{"compound": "cuprite (Cu2O)", "system": "yttrium replacing copper", "method": "DFT-r2SCAN", "Bader charge of the Y atom (defect charge +2) [e]": 2.10}
{"compound": "monoclinic As2Se3", "space_group": "P2_1/c", "system": "yttrium replacing arsenic, on the 4e site with 3 Se neighbours at a mean 2.42 Å", "method": "r2SCAN+rVV10", "Bader charge of the Y atom (defect charge +2) [e]": 1.94, "Bader charge of the Y atom (defect charge 0) [e]": 1.92}
{"compound": "HfZrO4", "space_group": "P21", "system": "Y on Hf's site, an ordered alloy", "method": "DFT-r2SCAN", "Bader charge of the Y atom (defect charge +1) [e]": 2.23, "Bader charge of the Y atom (defect charge -1) [e]": 2.25}
{"compound": "tetragonal ZrSiO4", "space_group": "I4_1/amd", "system": "yttrium replacing silicon", "method": "DFT-r2SCAN", "remark": "this charge state isn't settled", "Bader charge of the Y atom (defect charge +3) [e]": 2.15, "Bader charge of the Y atom (defect charge +2) [e]": 2.17, "Bader charge of the Y atom (defect charge -1) [e]": 2.18}
{"compound": "bare bixbyite Y2O3(111)", "system": "top Y atom (originally bonded to 5 O) carrying 3 Cl and 1 NH3 (the surface has 3 H on its O atoms), 1.94 nm² cell", "method": "r2SCAN+rVV10", "remark": "a state may be metastable", "Bader charge of the Y atom [e]": 2.17, "total Bader charge of the ligands [e]": -2.38, "outward displacement of the Y atom [Å]": 0.84, "length of the Y atom's shortest bond to the surface [Å]": 2.06, "number of the Y atom's remaining bonds to the surface": 3}
{"compound": "rhombohedral AlF3", "system": "yttrium replacing aluminum", "method": "DFT-r2SCAN", "Bader charge of the Y atom (defect charge 0) [e]": 2.42}
{"compound": "bare AlN(11-20)", "system": "neutral Y atom on Al's site, 1.07 nm² cell", "method": "r2SCAN+rVV10", "remark": "charges from the smooth valence density", "Bader charge of the Y atom (in the top atomic layer) [e]": 2.01, "Bader charge of the Y atom (in the second atomic layer) [e]": 1.98, "Bader charge of the Y atom (in the third atomic layer) [e]": 1.97, "Bader charge of the Y atom (in the fourth atomic layer) [e]": 1.96, "Bader charge of the Y atom (in the fifth atomic layer) [e]": 1.96}
{"compound": "sapphire (Al2O3)", "system": "yttrium replacing aluminum", "method": "DFT-r2SCAN", "Bader charge of the Y atom (defect charge 0) [e]": 2.18}
{"compound": "monoclinic ordered Sc0.125Al0.875N", "space_group": "Cm", "system": "yttrium replacing aluminum, an ordered alloy, on the 2a site with 4 N neighbours at a mean 1.91 Å", "method": "DFT-r2SCAN", "Bader charge of the Y atom (defect charge 0) [e]": 1.98}
{"compound": "molybdenite (MoS2)", "space_group": "P6_3/mmc", "system": "yttrium replacing molybdenum", "method": "r2SCAN+rVV10", "Bader charge of the Y atom (defect charge 0) [e]": 1.75, "Bader charge of the Y atom (defect charge -2) [e]": 1.71, "Bader charge of the Y atom (defect charge -3) [e]": 1.69}
{"compound": "tetragonal ordered Ge0.25Si0.75", "space_group": "P-4m2", "system": "yttrium replacing germanium, an ordered alloy", "method": "DFT-r2SCAN", "remark": "may be far off, from a poor partition", "Bader charge of the Y atom (defect charge 0) [e]": 1.67, "Bader charge of the Y atom (defect charge -1) [e]": 1.68}
{"compound": "YF3(010) slab", "system": "top Y atom (originally bonded to 8 F) carrying 3 CH3 (the surface has 3 F fewer), 1.66 nm² cell", "method": "r2SCAN+rVV10", "Bader charge of the Y atom [e]": 2.27, "total Bader charge of the ligands [e]": -1.98, "outward displacement of the Y atom [Å]": 0.09, "length of the Y atom's shortest bond to the surface [Å]": 2.20, "number of the Y atom's remaining bonds to the surface": 5}
{"compound": "2H-WS2", "space_group": "P63/mmc", "system": "Y on W's site", "method": "r2SCAN+rVV10", "remark": "this charge state isn't settled", "Bader charge of the Y atom (defect charge 0) [e]": 1.75, "Bader charge of the Y atom (defect charge -1) [e]": 1.72}
{"compound": "tetragonal BaTiO3", "space_group": "P4mm", "system": "Y on Ti's site", "method": "DFT-r2SCAN", "remark": "the perfect host is probably unstable at 0 K", "Bader charge of the Y atom (defect charge -1) [e]": 2.17}
{"compound": "B-Nb2O5", "space_group": "C2/c", "system": "yttrium replacing niobium", "method": "DFT-r2SCAN", "remark": "this charge state isn't settled", "Bader charge of the Y atom (defect charge 0) [e]": 2.30, "Bader charge of the Y atom (defect charge -2) [e]": 2.27}